La2SeO5 (Aem2)
functional: r2SCAN+rVV10
remark: doubtful: it includes the strain energy of another functional's geometry
E_form: -2.79 eV/atom